We ran r²SCAN+U on a (001)-oriented surface of monoclinic BiMnGeO5 [C2/c, no. 15] (terminated by a half-occupied layer of Mn over O) and found that its filled surface-state level above Ev is 0.30 eV, its energy separation of unfilled surface states below the conduction-band bottom is 0.12 eV and its mean in-plane tensile surface stress is -0.3 N/m.

When gold diffusing interstitially in polar orthorhombic HfO2 (q=+3) is calculated with r²SCAN, the E_mig along [0 0 1] is 1.91 eV, the diffusion barrier in the (0 1 0) plane (upper limit) is 2.01 eV and the upper limit of the migration energy for three-dimensional diffusion is 2.98 eV.